compound  symmetry  system  method  remark  formation energy [eV]
Cr₃HfN₆Ti₂  P3m1  neutral vacancy on the chromium sublattice (V(Cr)) (site 1 of 3), 48-atom cell, from the pure elements  HSE06  doubtful: it includes the strain energy of another functional's geometry  1.05
CsLiMgS2  C2/m  neutral S vacancy (5-fold site), 30-atom cell, from the pure elements  HSE06  doubtful: it includes the strain energy of another functional's geometry  4.54
OsRuSe₄  P2/m  neutral vacancy on the osmium sublattice (V(Os)), 24-atom cell, from the pure elements  PBEsol  -  1.38
TaRuNi4  F-43m  neutral Ni vacancy, 24-atom cell, from the pure elements  r²SCAN  -  1.64
In₄RuY₅  P4/mmm  neutral vacancy on the indium sublattice (V(In)) (12-fold site), 40-atom cell, from the pure elements  PBEsol  -  1.86
HfZrTiPd2Ni2As4  Pm  neutral As vacancy (7-fold site), 44-atom cell, from the pure elements  PBEsol  -  3.27
AgCuIn₄  Cccm  neutral silver on the copper site (Ag(Cu)), 36-atom cell, from the pure elements  r2SCAN+SOC  doubtful: it includes the strain energy of another functional's geometry  -0.09
HfSe₈TaZr₂  C2/m  neutral vacancy on the selenium sublattice (V(Se)) (site 2 of 4), 24-atom cell, from the pure elements  HSE06+D3(BJ)  doubtful: it includes the strain energy of another functional's geometry  4.21
AuCa₂Ga  Fm-3m  neutral gallium self-interstitial (Gaᵢ), 32-atom cell, from the pure elements  PET-MAD-S 1.6 (machine-learned potential)  -  0.11
FeNbRh₆  P4/mmm  neutral vacancy on the rhodium sublattice (V(Rh)) (site 2 of 2), 32-atom cell, from the pure elements  MACE-MPA-0 (machine-learned potential)  -  2.34
Al₅As₄GaP₂  P3m1  neutral vacancy on the aluminum sublattice (V(Al)) (site 4 of 5), 48-atom cell, from the pure elements  PET-OMat-S (machine-learned potential)  -  4.33
AlBe₄Co  F-43m  neutral vacancy on the cobalt sublattice (V(Co)), 48-atom cell, from the pure elements  PET-OMat-S (machine-learned potential)  -  3.56
Ru₃Ta  P6₃/mmc  neutral vacancy on the ruthenium sublattice (V(Ru)), 24-atom cell, Ru-rich  PBEsol  -  2.35
BiPd₆Zn  P4/mmm  neutral vacancy on the bismuth sublattice (V(Bi)), 32-atom cell, from the pure elements  r2SCAN+SOC  doubtful: it includes the strain energy of another functional's geometry  2.49
TaAu2Cu  P4/mmm  neutral Au-on-Ta antisite, 32-atom cell, from the pure elements  PBEsol  -  0.84
F₆GaPd  P-1  neutral vacancy on the fluorine sublattice (V(F)) (site 3 of 3), 32-atom cell, from the pure elements  SevenNet-0 (machine-learned potential)  -  1.98
InSe₃Y  P3m1  neutral interstitial hydrogen atom (Hᵢ), 35-atom cell, from the pure elements  r2SCAN+D3(BJ)-ATM  doubtful: it includes the strain energy of another functional's geometry  1.07
Pt₂Se₁₀Sn₂Ta  P-3m1  neutral tantalum on the tin site (Ta(Sn)), 45-atom cell, from the pure elements  HSE06+D3(BJ)  doubtful: it includes the strain energy of another functional's geometry  -0.87
Co₂Se₃Ti  P2₁/m  neutral interstitial lithium atom (Liᵢ), 24-atom cell, from the pure elements  r²SCAN  doubtful: it includes the strain energy of another functional's geometry  -1.62
Co₃PtSc₂  P6₃/mmc  neutral vacancy on the scandium sublattice (V(Sc)), 36-atom cell, from the pure elements  HSE06  doubtful: it includes the strain energy of another functional's geometry  2.47
Y4GaAsS2  P2/m  neutral Ga-on-S antisite (site 1 of 2), 32-atom cell, from the pure elements  PBEsol  -  3.76
ordered CaPt₂Ga₁.₅Al₀.₅  P-4m2  neutral vacancy on the calcium sublattice (V(Ca)), 30-atom cell, from the pure elements  SevenNet-l3i5 (machine-learned potential)  -  2.80
MgSe₂TeZn₂  P3m1  neutral tellurium on the selenium site (Te(Se)) (site 3 of 4), 48-atom cell, from the pure elements  r2SCAN+D4+SOC  -  1.05
ordered In₀.₈₇₅Ga₀.₁₂₅Se₀.₆₂₅S₀.₃₇₅  P3m1  neutral vacancy on the sulfur sublattice (V(S)) (site 3 of 3), 48-atom cell, from the pure elements  r2SCAN+rVV10  -  2.84
Au₄Ge₃Sr₂Zn  P-4m2  neutral interstitial carbon atom (Cᵢ), 30-atom cell, from the pure elements  GAM  doubtful: it includes the strain energy of another functional's geometry  3.68
Ag₆CaY₂  P6/mmm  neutral vacancy on the yttrium sublattice (V(Y)), 27-atom cell, from the pure elements  PBEsol  -  2.58
CdO₇Zn₆  C2  neutral interstitial hydrogen atom (Hᵢ), 28-atom cell, from the pure elements  vdW-DF-cx  doubtful: it includes the strain energy of another functional's geometry  0.77
Cu₃Pt₂  Pm  neutral vacancy on the copper sublattice (V(Cu)) (site 5 of 6), 30-atom cell, Cu-rich  PBEsol  -  1.48
GeLa₂O₉Zr₂  C2/m  neutral zirconium on the lanthanum site (Zr(La)) (14-fold site), 28-atom cell, from the pure elements  r2SCAN+rVV10  -  3.33
Rh₂YZn₃  P6/mmm  neutral vacancy on the rhodium sublattice (V(Rh)), 36-atom cell, from the pure elements  HSE06  doubtful: it includes the strain energy of another functional's geometry  1.74
ordered Cd₀.₇₅Zn₀.₂₅Se₀.₇₅Te₀.₂₅  Pm  neutral vacancy on the selenium sublattice (V(Se)) (site 1 of 3), 32-atom cell, from the pure elements  PET-OMAD-S (machine-learned potential)  -  2.72
shandite Ni₃Pb₂S₂  -  neutral vacancy on the sulfur sublattice (V(S)), 28-atom cell, from the pure elements  LDA  -  2.90